Simulation summary

compound, space group, case, observed, method, remark, electron effective mass [m₀]
monoclinic Ge4SSe3, Pm, "+2% biaxial strain in (001), no Poisson relaxation", -, LDA, -, 0.25
monoclinic Hf2ZrTiO8, P2, -, -, PBE+U, -, 0.91
Tl3ClBr2, P-6m2, -, -, PBE, -, 0.29
InAlO3, P63/mmc, -0.75% biaxial strain in the (0001) plane, -, LAK, -, 0.30
trigonal BaMg2P2, P-3m1, "+2.25% biaxial strain in (0001), no Poisson relaxation", -, WC, -, 0.38
hexagonal Sc5AlN6, P-6m2, -, -, PBE, -, 0.46
orthorhombic K5AuO2I2, Pbam, pressure: 1 GPa, -, WC, -, 0.76
trigonal cesium scandium molybdate, P-3m1, -0.5% uniaxial strain parallel to [1-100], -, PBE, -, 1.18
Mo4SeTe7, Pm, -, -, LDA, doubtful, 0.54
tetragonal mercurous bromide, I4/mmm, +0.8% uniaxial strain parallel to [100], -, r2SCAN+D3(BJ), -, 0.35
cubic Al3InN4, Pm-3m, -1% uniaxial strain parallel to [110], -, LDA, -, 0.36
trigonal In3AlGa2N6, P31m, +1.5% uniaxial strain parallel to [0001], -, PBEsol, -, 0.08
brookite TiO2, Pbca, "+1.6% biaxial strain in the (010) plane, other dimensions held", "unstrained TiO2 (anatase, I41/amd): electron mass = 1 m_e (approximate)", GFN1-xTB (tight binding), doubtful, 2.94
BaCdAsF, P4/nmm, -, -, PBEsol, -, 0.24
delafossite cuprous aluminate, R-3m, -, -, revPBE, -, 0.69
orthorhombic boron phosphate, I222, +3% uniaxial strain parallel to [100], -, LDA, -, 1.07
tetragonal LiBGeO4, I-4, "(001) biaxial strain, ε = -2.4%", -, PBEsol, -, 0.58
hexagonal boron nitride, -, -, -, MS2, -, 0.54
tetragonal Al2AsSb, P-4m2, -, -, PBE, -, 0.11
rhombohedral In4Al3P3As4, R3m, -, -, PBE, doubtful: the gap is so narrow that the bands may be inverted, 0.04
monoclinic SnSi3O8, C2/m, strained +3% in shear between [100] and [010], -, LDA, -, 0.35
rhombohedral Li2TaAsO6, R3, -, -, vdW-DF, -, 0.72
GePH6F, -, atomically thin sheet, -, LDA, -, 0.50
tetragonal Ba2ZrPbO6, P4/mmm, -, -, r²SCAN, -, 0.20
rhombohedral Sc2GeHfO6, R-3, pressure: 3 GPa, -, r2SCAN+rVV10, -, 1.30
tetragonal Ge3HfSn2O9, P4mm, in the Ge3HfTi2O9 lattice, -, rVV10, -, 0.44
monoclinic HfZr3O8, C2/c, -, -, PBE, -, 0.86
TiBr4, C2/c, "+2.4% biaxial strain in the (001) plane, other dimensions held", -, PBE, -, 3.84
Pb2AlTaO6, P4/mmm, +1.5% shear strain between [001] and [110], -, PBEsol, doubtful: the differences between the cells may be largely numerical noise or rounding, 0.41
tetragonal ScTiTaO6, P42nm, -, -, RPBE, -, 2.16
H2PbCr2As2O10, C2/m, -, -, LDA, -, 0.87
KLaTi2O6, P4/mmm, +1% biaxial strain in the (001) plane, -, LDA, doubtful, 0.58